{"formula": "clean m-HfO2(-111)", "case": "surface Hf atom (bonded to 6 O, and to N of the adsorbate; 1.1 Å below the adsorbate-free surface's top heavy atom) beside intact adsorbed NF3, surface concentration Γ = 0.76 nm⁻²", "xc": "HSE06 ΔSCF on r²SCAN+rVV10 geometries", "remark": "its lab check passed, but had no case like this; its calibration, in a metal, may not carry over; at best metastable, as a reacted form is lower; less sure for a transition metal in a compound", "Hf 4f7/2 core-level binding energy (CLBE, from the surface's pre-adsorption vacuum level, aligned to one measured peak) [eV]": 21.84}